{"compound": "NdSbSe", "space_group": "Pnma", "method": "r²SCAN", "energy of formation [eV/atom]": -1.63}
{"compound": "TiMoN₂", "space_group": "P6₃/mmc", "system": "spin-unpolarized", "method": "r²SCAN", "energy of formation [eV/atom]": -1.05}
{"compound": "Cr3Au5", "space_group": "Cmmm", "method": "r2SCAN+rVV10", "energy of formation [eV/atom]": -0.10}
{"compound": "Cu₃InSb₂", "space_group": "Cmcm", "method": "r2SCAN+rVV10", "energy of formation [eV/atom]": -0.01}
{"compound": "InSbTe₄", "space_group": "C2/m", "method": "r2SCAN+rVV10", "energy of formation [eV/atom]": -0.14}
{"compound": "La6SbI8", "space_group": "R-3", "method": "r2SCAN+rVV10", "energy of formation [eV/atom]": -1.51}
{"compound": "ScGa3N4", "space_group": "Cm", "method": "r²SCAN", "energy of formation [eV/atom]": -0.90}
{"compound": "K3U4O12", "space_group": "Im-3m", "method": "r2SCAN+rVV10", "energy of formation [eV/atom]": -3.22}